Computed values

alpha-BeO, substitutional lead on the beryllium site (Pb_Be) by DD-RSH-CAM -> d_NN(Pb–O) at q = +2 1.96 Å, displacement of Pb from the lattice site in charge state +2 0.06 Å, d_NN(Pb–O) at q = +1 2.06 Å, displacement of Pb from the lattice site in charge state +1 0.02 Å, d_NN(Pb–O) at q = 0 2.15 Å, displacement of Pb from the lattice site in charge state 0 0.07 Å
tetragonal ZrSiO4 (space group I4_1/amd), substitutional lead on the zirconium site (Pb_Zr) by r²SCAN (remark: this charge state isn't settled) -> d_NN(Pb–O) at q = +1 2.12 Å, displacement of Pb from the lattice site in charge state +1 0.08 Å